Q: What does PET-OMat-S (machine-learned potential) give for TaMo7 [R-3m]?
A: The modulus of rigidity (Hill average) is 104.9 GPa, the isotropic Young's modulus in the Voigt–Reuss–Hill (VRH) scheme is 275.0 GPa, the C11 is 375.0 GPa, the C12 is 168.2 GPa, the C13 is 182.9 GPa and the C33 is 362.9 GPa.

Q: What does r²SCAN+SOC give for a neutral Ir vacancy (V_Ir) (site 1 of 3) in La2Ir4CuGa3 [P-4m2] (30-atom simulation cell, with respect to the elemental phases) (remark: doubtful: it includes the strain energy of another functional's geometry)?
A: The energy of formation is 1.51 eV.

Task: estimate the hybrid DFT (HSE06) result for a neutral Sn-on-Si antisite defect (Sn_Si) (site 5 of 7) in SnGe4Si7 [P3m1] (supercell of 36 atoms).
Answer: calculated largest energy gap near the Fermi level 0.331 eV and calculated electronic gap between occupied and empty levels 0.331 eV

Q: What does DFT-PBEsol give for Lu8CNO6 [Fm-3m]?
A: The B_0 is 166 GPa.